DFT results

At the LAK with a full core hole on r²SCAN geometries level, an O atom (neighbours Zn at 1.95 Å (which has 4 O), Zn at 1.96 Å (4 O), Ga at 1.98 Å (5 O), Zn at 2.09 Å (5 O)) in amorphous InGaZnO_x (In/Ga/Zn molar ratio 2/1/3) (pristine structure from quench run 7, 1 eV line broadening, absolute energy scale set by the measured peak of ZnO) (remark: such values missed their lab check; a learned potential made the glass) shows an O K-edge absorption onset at a cross section of 0.25 Mb of 531.71 eV, an O K-edge XAS centroid (528–548 eV) of 538.75 eV, a X-ray absorption peak energy E<sub>p</sub> (O K edge, 1st of 6 peaks) of 533.2 eV, a position of the 2nd of 6 oxygen K-edge absorption peaks of 536.4 eV, an oxygen K-edge NEXAFS peak position (3rd peak out of 6) of 538.5 eV and a X-ray absorption peak energy E<sub>p</sub> (O K edge, 4th of 6 peaks) of 540.5 eV.
At the HSE06 on r²SCAN geometries level, an In atom (bonded to 5 O; to 6 O without the defect; 1.98 Å from the defect) at an O vacancy (charge +2; the missing O was bonded to 3 In and 1 Ga; nearest metals In at 2.0 Å, In at 2.2 Å, Ga at 2.4 Å, In at 2.8 Å and Zn at 3.6 Å) in low-density amorphous InGaZnO<sub>4</sub> (4.75 g/cm³) (remark: such values missed their lab check, which had only other elements; a learned potential made the glass; includes a lasting rearrangement of the glass) shows a ¹¹⁵In C_Q of 391 MHz.
According to r²SCAN+rVV10, an N atom (in C4H10N; bonded to 2 C, and to Ti of the surface) of the adsorbed product of the step Ta(NtBu)(NEt2)3 → Ta(NtBu)(NEt2)2* + NEt2* on bare TiN (100) substrate (surface concentration Γ = 0.86 nm⁻²) (remark: the product may have lower forms) has a N-C bond distance of 1.45 Å, a N–Ti bond length to the surface of 2.00 Å and a height z (z = 0 at the top heavy atom of the adsorbate-free surface) of 2.2 Å.
At the RPBE//r²SCAN+rVV10 level, the reaction Al(SCH3)3* → Al vacancy + Al(SCH3)3(g) at a top Al atom (originally bonded to 6 F) on 6-coordinate surface site on α-AlF<sub>3</sub>(01-12) (cell area 1.92 nm²) (remark: not checked against measurements; a state may be metastable) shows an energy change on desorption of the etch product of 1.45 eV.
According to DFT-r2SCAN, an H atom (neighbours Ga at 1.60 Å (which has 3 O), Ga at 2.02 Å (3 O); nearest O at 2.60 and 2.70 Å) at an O vacancy holding one H (charge 0; as H on metal; the missing O was bonded to 2 Ga and 2 Zn; nearest metals Ga at 1.7 Å, Ga at 1.9 Å, Zn at 2.2 Å, Zn at 2.4 Å and Zn at 3.5 Å) in a-GaZnO (Ga:Zn = 1:1) (remark: a learned potential made the glass; this form is never the stable one in HSE06) has a s-channel spin population in the atom's projector augmented-wave sphere of 0.019 electrons.
According to DFT-r2SCAN, rhodium diffusing by the vacancy mechanism in tetragonal MoSi<sub>2</sub> in I4/mmm (Mo-site substitutional–vacancy pair, vacancy also on the Mo site) (remark: this method missed its lab check; may not be converged with the cell's size; an upper bound) has an activation energy for diffusion with a frozen-in vacancy concentration of 5.89 eV.
According to r²SCAN+rVV10, the reaction Hf-O + H2 → Hf-H + H-O of one molecule with one Hf-O bond in a-HfAl<sub>2</sub>O<sub>5</sub> (for one 2.09 Å bond chosen for a low-energy transition state, attacked Hf bonded to 6 O, leaving O bonded to 2 Al and 1 Hf at 99° and 111° to that bond) (remark: barely checked against measurements; a learned potential made the glass; other bonds change too; probably about 0.2 eV too low, to judge by coupled cluster on molecules; the search is unsure in glasses with a metal; includes the molecule's move from another atom, where it may react more easily; the attacked bond doesn't fully break) has an E<sub>TS</sub> − E(lowest state of the molecule beside the bond) of 0.53 eV.
According to r²SCAN + Kubo-Greenwood on PBEsol geometries, randomly distributed substitutional F on Al sites in cubic Al in Fm-3m (c = 5.8/100 per lattice site, no phonons, direction-averaged) (remark: many defects may have changed form on relaxing) has a ρ<sub>res</sub> of 21.3 μΩ-cm and a specific residual resistivity of the defects ρ<sub>0</sub>/c of 3.7 μΩ cm per % of sites.
According to r²SCAN+rVV10, the band of the bend of CH bonded to two C and Ru (the 2nd highest in wavenumber of 5 such; one mode per cell) at the reacting site before the step O-Ru(C5H5)* + H2O + H2O → O-Ru(OH)* + CpH + H2O (earlier: RuCp2 binds at O-H and loses Cp as CpH) on hydroxylated (101) face of α-cristobalite SiO<sub>2</sub> with 4.9 OH nm⁻² present as single silanols (simulation cell of 1.6 nm²) (remark: not checked against measurements) has an infrared intensity I<sub>⊥</sub> (per cell, field perpendicular to the surface plane) of 0.0 km/mol.
At the rev-vdW-DF2 level, the band of the antisymmetric C-H stretch of CH3 bonded to N (3 modes per cell) at the reacting site after the step O-H* + Hf(NMe2)4 → O-Hf(NMe2)3* + HNMe2 on MgO(111) surface carrying 13.1 bridging OH groups per nm² (simulation cell of 0.9 nm²) (remark: such values missed their lab check in r2SCAN+rVV10; the product may have lower forms) shows an intensity-weighted average harmonic wavenumber of 2970 cm⁻¹.
According to DFT-HSE06, the platinum-lithium pair (Pt<sub>Si</sub>–Li<sub>i</sub>) in diamond cubic Si (charge -1, spin 1, about Cs symmetry, nucleus: Si with 4 Si at 2.36 Å, 5.96 Å from the atom with the most spin, mean of 4 alike) (remark: the ground state is unsure; sensitive to the k-mesh; the isotropic part lacks core polarization) has a ²⁹Si A-tensor principal component of least magnitude of -14.9 MHz, a median-magnitude eigenvalue of A(²⁹Si) of -15.2 MHz and a ²⁹Si HF tensor principal value A<sub>ii</sub> (largest in magnitude) of -20.4 MHz.
At the rev-vdW-DF2 level, the elementary step Mo(CH<sub>2</sub>CHCHCH<sub>2</sub>)<sub>3</sub>* → Mo(CH<sub>2</sub>CHCHCH<sub>2</sub>)<sub>2</sub>(CH<sub>2</sub>CHCHCH)* + H* on NH-covered Mo(110) with 9.1 preadsorbed NH per nm² (A = 1.75 nm²) (remark: this method missed its lab check on clean surfaces' barriers; an adsorbed state may be short-lived; the layer has a lower arrangement that the search missed; the barrier may be too low, as DFT didn't follow the whole path) shows a forward activation barrier from the adsorbed reactant of 0.99 eV.
According to DFT-HSE06, N on O's site next to Ta on Zr's site in monoclinic ZrO2 in P21/c (charge +1, spin 1/2, on the O site with 3 Zr at a mean 2.09 Å, about C1 symmetry, nucleus: O with 3 Zr at 2.06 to 2.15 Å, 2.82 Å from the atom with the most spin) (remark: this charge is never the stable one) has a l = 1 component of the spin population in the atom's PAW sphere of 0.018 electrons.
At the LAK with a full core hole on r²SCAN geometries level, an O atom (neighbours Zn at 1.91 Å (which has 4 O), Zn at 1.94 Å (5 O), In at 2.07 Å (5 O), In at 2.34 Å (6 O)) in amorphous In-Zn oxide (In:Zn = 5:1) (defect-free, quenched sample 5, 1 eV broadening, energy scale calibrated to ZnO's measured peak) (remark: not checked against measurements; a learned potential made the glass) shows a σ<sub>peak</sub> (O K-edge absorption, 1st of 2 peaks) of 0.95 Mb and a σ<sub>peak</sub> (O K-edge, 2nd of 2 peaks) of 0.41 Mb.
According to DFT-r2SCAN, the boron-magnesium pair (B<sub>Si</sub>–Mg<sub>Si</sub>) in 4H-SiC (4H polytype, charge 0, C1 symmetry, atom: the defect's B, with 4 C as neighbours) (remark: the ground state's spin is unsure) has an Einstein wavenumber ν̃_E in the stiffest direction with the remaining atoms held fixed of 662 cm⁻¹, an Einstein wavenumber along the intermediate principal axis (all other atoms fixed) of 612 cm⁻¹ and a single-atom vibrational frequency in the softest direction with all other atoms frozen of 528 cm⁻¹.
At the PBEsol on r²SCAN+rVV10 geometries level, a short-circuited RuAl(110)/Hf<sub>0.5</sub>Zr<sub>0.5</sub>O<sub>2</sub>(001)/RuAl(110) capacitor with a ferroelectric Pca2_1 film (thickness 8 cation planes, ordered alloy, CsCl-structured RuAl at the film's in-plane lattice, abrupt single-domain model, polarization from the cubic fluorite reference, 1/2 N per outermost cation added at the top interface, P pointing up, toward the top interface) (remark: not checked against measurements) shows a Δ(E<sub>CBM</sub> − E<sub>F</sub>) at the top interface relative to the stoichiometric termination of -0.21 eV.
At the DFT-r2SCAN level, cleavage on the (110) plane of Pb in Fm-3m (cut between atomic planes 1.77 Å apart) (remark: not checked against measurements) shows an ideal work of separation to form two surfaces relaxed with (1×1) periodicity of 0.684 J/m^2, a sum of the unrelaxed surface energies of the two cleavage faces (γ<sub>1</sub> + γ<sub>2</sub>) of 0.883 J/m^2, a peak tensile stress in unrelaxed cleavage of 4.16 GPa, a separation δ at maximum traction of 0.8 Å and a rigid separation energy per cut bond of 0.16 eV.
At the DD-r²SCAN level, C on O's site next to La on Al's site in alpha-Al2O3 in R-3c (in its lowest form at each charge) (remark: not checked against measurements) shows a relaxation volume of the defect with charge -1, electron chemical potential at the VBM of 24.7 Å3 and a relaxation volume in charge state -1 with the Fermi level at the conduction band minimum of 16.6 Å3.
At the DFT-HSE06 level, a molybdenum-for-titanium substitution in rutile (TiO<sub>2</sub>) (charge +1, spin 1/2, about Cs symmetry, nucleus: Ti with 6 O at 1.91 to 2.02 Å, 2.99 Å from the atom with the most spin, mean of 2 alike) (remark: hardly checked against measurements for such a metal; its structure isn't quite that of the measured centre) shows an isotropic part of the ⁴⁷Ti hyperfine tensor of -9.17 MHz and a dipolar hyperfine constant T for ⁴⁷Ti (A∥ = a<sub>iso</sub> + 2T) of 0.33 MHz.
According to DFT-r2SCAN, an O atom (of a hydroxyl; neighbours Zn at 1.94 Å (which has 4 O), In at 2.06 Å (5 O); H at 0.987 Å; 0.99 Å from the defect) at interstitial H (charge +1; as a hydroxyl; nearest metals Zn at 2.5 Å, In at 2.7 Å, Zn at 2.7 Å, In at 2.8 Å and In at 3.5 Å) in amorphous InGaZnO_x (In/Ga/Zn molar ratio 2/1/2) (remark: such values missed their lab check; a learned potential made the glass; includes a lasting rearrangement of the glass) has a NQCC C_Q for ¹⁷O of 6.85 MHz and a quadrupolar asymmetry parameter η<sub>Q</sub> of 0.62.
According to DFT-HSE06, a nickel-for-boron substitution in cubic BAs (charge-state-specific ground-state geometry) (remark: not checked against measurements) has a lowest of the three principal elastic dipole components, charge -2, Fermi level pinned to the VBM (positive = lattice dilation) of 5.4 eV, a P<sub>2</sub> (principal elastic dipole components ordered P<sub>1</sub> ≤ P<sub>2</sub> ≤ P<sub>3</sub>, positive = expansive), q = -2, E<sub>F</sub> = E<sub>VBM</sub> of 12.0 eV and a P<sub>1</sub> in the -2 charge state for E<sub>F</sub> = E<sub>v</sub> (elastic dipole principal values ordered P<sub>1</sub> ≥ P<sub>2</sub> ≥ P<sub>3</sub>, positive for dilatation of the crystal) of 12.0 eV.
According to LAK on r²SCAN geometries, a Zn atom (with a share of the trapped electrons; neighbours O at 2.01 and 2.05 Å; nearest metal Zn at 2.43 Å; 2.66 Å from the defect) at interstitial H (charge -1; as a hydroxyl; nearest metals Ga at 2.5 Å, Zn at 2.6 Å, Ga at 2.7 Å, Zn at 2.7 Å and Zn at 2.7 Å) in amorphous Ga-Zn oxide (Ga:Zn = 1:2) (remark: such values missed their lab check; a learned potential made the glass; metals trap two of the electrons, and in HSE06 such forms are almost never as stable as charge +1) has a zinc-67 quadrupolar coupling C_Q of 33.9 MHz and a quadrupolar asymmetry parameter η<sub>Q</sub> of 0.24.
At the DD-PBE0 on HSE06 geometries level, the tin-vacancy pair (Sn<sub>Ga</sub>–V<sub>Ga</sub>) in zincblende GaAs in F-43m (charge -1, spin 1/2, about C1 symmetry, nucleus: Ga with 4 As at 2.45 to 2.48 Å, 2.45 Å from the atom with the most spin) (remark: probably depends on the cell's size; sensitive to the k-mesh; the isotropic part lacks core polarization) shows a Fermi contact term for ⁶⁹Ga of -28.8 MHz and a dipolar hyperfine coupling T(⁶⁹Ga) (A∥ = A<sub>iso</sub> + 2T) of 2.63 MHz.
At the DD-RSH-CAM level, a bismuth-for-calcium substitution in fluorite CaF<sub>2</sub> (remark: spin-orbit coupling matters here, and is left out; the host's gap may be too wide) shows a (1−/1+) thermodynamic transition level above the valence band edge of 9.80 eV, a (1−/1+) thermodynamic transition level below the conduction band edge of 3.55 eV, a (2−/1−) thermodynamic transition level above the valence band edge of 10.19 eV, a (2−/1−) thermodynamic transition level below the conduction band edge of 3.15 eV, a (3−/2−) thermodynamic transition level above the valence band edge of 10.86 eV and a (3−/2−) thermodynamic transition level below the conduction band edge of 2.49 eV.
According to ωB97M-V//ωB97X-D3(BJ), the gas-phase dissociation Pd(NH2)(acac)⁻ → Pd(acac) + NH2⁻ (acac: acetylacetonato) (remark: not checked against measurements) has a dissociation energy at 0 K of 3.02 eV.
At the DFT-r2SCAN level, ordered Be-for-Ge substitution (1 per 16 Ge sites) in Ge in Fd-3m (neutral Ge<sub>15</sub>Be supercell, space group F-43m, (111)[11-2] shear, all other stress components relaxed) shows a normal strain ε<sub>n</sub> across the shear plane at γ = 42% of -0.7 %.
According to DFT-r2SCAN, C on O's site with added H near the interface of amorphous SiO2 on amorphous InGaZnO4 (model 2) (3.7 Å into the amorphous InGaZnO4 from interface 1) (remark: one site in one model; shallow levels aren't counted; the passivant doesn't stay bonded at the defect; includes a wider rearrangement of the stack; its depth differs with its charge) has a lowest-formation-energy charge state across the whole amorphous InGaZnO<sub>4</sub> band gap of 7 e.
At the PBE0-D3(BJ)//ωB97X-D3(BJ) level, the gas-phase addition MoO2(acac)2 + Si2H6 → MoO(SiH3O)(SiH3)(acac)2 (acac: acetylacetonate) (remark: not checked against measurements; a lower saddle may exist) shows a 298 K activation enthalpy for the singlet channel measured from the separated-reactant asymptote of 155.4 kJ mol⁻¹.
At the rev-vdW-DF2 level, Si<sub>2</sub>H<sub>6</sub>* → SiH<sub>3</sub>SiH<sub>2</sub>* + H* on F-precovered, Si-terminated tetragonal WSi<sub>2</sub>(112) (16.9 F/nm²) (A = 1.24 nm²) (remark: not checked against measurements; the surface itself rearranges; the layer rearranges into a lower form than its reference; the layer has a lower arrangement that the search missed; may include a further rebuilding of the surface) shows an energy of reaction with all species adsorbed separately of 0.40 eV.
At the LAK on r²SCAN geometries level, Lu-doped ZnO (P63mc, 1.39% of Zn sites substituted, 5.9×10²⁰ cm⁻³) (periodically doped with neutral impurities, r2SCAN cell parameters from before doping, excluding SOC) (remark: the same calculation in HSE06 missed its lab check) shows a conductivity effective mass along c (pristine host, rigid-band model, same electron density) of 0.389 m0 and an optical effective mass perpendicular to the c axis (undoped host, rigid bands, same electron concentration) of 0.403 m0.
At the DFT-r2SCAN level, an O-vacancy center plus extra H in the near-interface region of the HfO<sub>2</sub>/Ge(001) structure (0.4 Å inside the amorphous HfO<sub>2</sub> layer from interface 1, the top (001) Ge face) (remark: one site in one model; includes a wider rearrangement of the stack; not checked against measurements) shows an E<sub>b</sub>(H) at constant q = 0 (vs. free H atom, E<sub>b</sub> > 0 means bound) of 2.24 eV and a H detachment energy to a free atom (electron chemical potential at the Ge valence band top, positive if bound) of 3.39 eV.
At the harmonic transition-state theory on RPBE//rev-vdW-DF2 level, the reaction NH3* → NH2* + H* on Ru/Si-terminated CsCl-type RuSi(110) precovered with 6.2 N per nm² (0.97 nm² cell) (remark: the surface itself rearranges; an adsorbed state may be short-lived) shows a log₁₀(k_−1/s⁻¹), reverse step, per site with θ = 1 for each reacting adsorbate, T = 300 °C of 7.5.